According to AMSET without the carriers' screening of phonons (r²SCAN's bands fitted to HSE06's, with spin-orbit coupling), CuZn2GaS4 in I-42m has an electron mobility at 900 K (AMSET) of 58 cm²/Vs, a maximum n-type power factor at 900 K (AMSET) of 5.3 μW/(cm K²), an AMSET-predicted Seebeck coefficient α at 900 K for 10¹⁹ cm⁻³ electron doping of -240 uV/K, a maximum n-type thermoelectric figure of merit at 900 K for an assumed κL of 0.37, an electron drift mobility along the second-best axis at T = 900 K from AMSET of 57 cm²/Vs and an inverse electron lifetime due to polar phonons in the impurity-free crystal at 900 K of 117.5 per ps. At the AMSET without the carriers' screening of phonons (r²SCAN's bands fitted to HSE06's, with spin-orbit coupling) level, Al4O11Sc4 in P1 shows an electron mobility at 900 K (AMSET) of 0.0 cm²/Vs, a maximum n-type power factor at 900 K (AMSET) of 1.4 μW/(cm K²), an AMSET-predicted Seebeck coefficient α at 900 K for 10¹⁹ cm⁻³ electron doping of -572 uV/K, a maximum n-type thermoelectric figure of merit at 900 K for an assumed κL of 0.12, an electron drift mobility along the second-best axis at T = 900 K from AMSET of 0.0 cm²/Vs and an inverse electron lifetime due to polar phonons in the impurity-free crystal at 900 K of 765.8 per ps. At the AMSET without the carriers' screening of phonons (r²SCAN's bands fitted to HSE06's, with spin-orbit coupling) level, ordered Mg0.5Zn0.5Se0.5S0.5 in P3m1 shows an electron mobility at 900 K (AMSET) of 46 cm²/Vs, a maximum n-type power factor at 900 K (AMSET) of 4.0 μW/(cm K²), an AMSET-predicted Seebeck coefficient α at 900 K for 10¹⁹ cm⁻³ electron doping of -230 uV/K, a maximum n-type thermoelectric figure of merit at 900 K for an assumed κL of 0.28, an electron drift mobility along the second-best axis at T = 900 K from AMSET of 50 cm²/Vs and an inverse electron lifetime due to polar phonons in the impurity-free crystal at 900 K of 176.9 per ps. At the AMSET without the carriers' screening of phonons (r²SCAN's bands fitted to HSE06's, with spin-orbit coupling) level, As4Be2GePb in I-4 shows an electron mobility at 900 K (AMSET) of 144 cm²/Vs, a maximum n-type power factor at 900 K (AMSET) of 30.9 μW/(cm K²), an AMSET-predicted Seebeck coefficient α at 900 K for 10¹⁹ cm⁻³ electron doping of -246 uV/K, a maximum n-type thermoelectric figure of merit at 900 K for an assumed κL of 1.01, an electron drift mobility along the second-best axis at T = 900 K from AMSET of 186 cm²/Vs and an inverse electron lifetime due to polar phonons in the impurity-free crystal at 900 K of 36.9 per ps. At the AMSET without the carriers' screening of phonons (r²SCAN's bands fitted to HSE06's, with spin-orbit coupling) level, ordered ZnSe0.25S0.75 in R3m shows an electron mobility at 900 K (AMSET) of 52 cm²/Vs, a maximum n-type power factor at 900 K (AMSET) of 4.7 μW/(cm K²), an AMSET-predicted Seebeck coefficient α at 900 K for 10¹⁹ cm⁻³ electron doping of -234 uV/K, a maximum n-type thermoelectric figure of merit at 900 K for an assumed κL of 0.33, an electron drift mobility along the second-best axis at T = 900 K from AMSET of 53 cm²/Vs and an inverse electron lifetime due to polar phonons in the impurity-free crystal at 900 K of 147.3 per ps. According to AMSET without the carriers' screening of phonons (r²SCAN's bands fitted to HSE06's, with spin-orbit coupling), CdGeO3 in C2/c has an electron mobility at 900 K (AMSET) of 13 cm²/Vs, a maximum n-type power factor at 900 K (AMSET) of 2.5 μW/(cm K²), an AMSET-predicted Seebeck coefficient α at 900 K for 10¹⁹ cm⁻³ electron doping of -280 uV/K, a maximum n-type thermoelectric figure of merit at 900 K for an assumed κL of 0.19, an electron drift mobility along the second-best axis at T = 900 K from AMSET of 13 cm²/Vs and an inverse electron lifetime due to polar phonons in the impurity-free crystal at 900 K of 419.8 per ps. According to AMSET without the carriers' screening of phonons (r²SCAN's bands fitted to HSE06's, with spin-orbit coupling), Cu2O4W in P-1 has an electron mobility at 900 K (AMSET) of 0.0 cm²/Vs, an AMSET-predicted Seebeck coefficient α at 900 K for 10¹⁹ cm⁻³ electron doping of -584 uV/K, an electron drift mobility along the second-best axis at T = 900 K from AMSET of 0.0 cm²/Vs, an inverse electron lifetime due to polar phonons in the impurity-free crystal at 900 K of 702.5 per ps, a relative contribution of polar optical phonons to electron scattering in the pure crystal at 900 K of 90 % and an electrical conductivity σ calculated with AMSET for 10¹⁹ cm⁻³ electron doping at 900 K of 0.00 S/cm. According to AMSET without the carriers' screening of phonons (r²SCAN's bands fitted to HSE06's, with spin-orbit coupling), scheelite GeO4Zr has an electron mobility at 900 K (AMSET) of 2 cm²/Vs, a maximum n-type power factor at 900 K (AMSET) of 6.4 μW/(cm K²), an AMSET-predicted Seebeck coefficient α at 900 K for 10¹⁹ cm⁻³ electron doping of -537 uV/K, a maximum n-type thermoelectric figure of merit at 900 K for an assumed κL of 0.51, an electron drift mobility along the second-best axis at T = 900 K from AMSET of 3 cm²/Vs and an inverse electron lifetime due to polar phonons in the impurity-free crystal at 900 K of 463.9 per ps. According to AMSET without the carriers' screening of phonons (r²SCAN's bands fitted to HSE06's, with spin-orbit coupling), CaO6V2 in Pbcn has an electron mobility at 900 K (AMSET) of 0.0 cm²/Vs, a maximum n-type power factor at 900 K (AMSET) of 1.5 μW/(cm K²), an AMSET-predicted Seebeck coefficient α at 900 K for 10¹⁹ cm⁻³ electron doping of -596 uV/K, a maximum n-type thermoelectric figure of merit at 900 K for an assumed κL of 0.13, an electron drift mobility along the second-best axis at T = 900 K from AMSET of 0.0 cm²/Vs and an inverse electron lifetime due to polar phonons in the impurity-free crystal at 900 K of 942.0 per ps. At the AMSET without the carriers' screening of phonons (r²SCAN's bands fitted to HSE06's, with spin-orbit coupling) level, ecandrewsite (O3TiZn) shows an electron mobility at 900 K (AMSET) of 0.0 cm²/Vs, a maximum n-type power factor at 900 K (AMSET) of 4.2 μW/(cm K²), an AMSET-predicted Seebeck coefficient α at 900 K for 10¹⁹ cm⁻³ electron doping of -644 uV/K, a maximum n-type thermoelectric figure of merit at 900 K for an assumed κL of 0.35, an electron drift mobility along the second-best axis at T = 900 K from AMSET of 1 cm²/Vs and an inverse electron lifetime due to polar phonons in the impurity-free crystal at 900 K of 742.5 per ps. At the AMSET without the carriers' screening of phonons (r²SCAN's bands fitted to HSE06's, with spin-orbit coupling) level, zircon GeO4Th shows an electron mobility at 900 K (AMSET) of 6 cm²/Vs, a maximum n-type power factor at 900 K (AMSET) of 2.0 μW/(cm K²), an AMSET-predicted Seebeck coefficient α at 900 K for 10¹⁹ cm⁻³ electron doping of -333 uV/K, a maximum n-type thermoelectric figure of merit at 900 K for an assumed κL of 0.15, an electron drift mobility along the second-best axis at T = 900 K from AMSET of 5 cm²/Vs and an inverse electron lifetime due to polar phonons in the impurity-free crystal at 900 K of 573.7 per ps. At the AMSET without the carriers' screening of phonons (r²SCAN's bands fitted to HSE06's, with spin-orbit coupling) level, BaO6V2 in Pbcn shows an electron mobility at 900 K (AMSET) of 1 cm²/Vs, a maximum n-type power factor at 900 K (AMSET) of 1.3 μW/(cm K²), an AMSET-predicted Seebeck coefficient α at 900 K for 10¹⁹ cm⁻³ electron doping of -504 uV/K, a maximum n-type thermoelectric figure of merit at 900 K for an assumed κL of 0.11, an electron drift mobility along the second-best axis at T = 900 K from AMSET of 0.0 cm²/Vs and an inverse electron lifetime due to polar phonons in the impurity-free crystal at 900 K of 1149.5 per ps.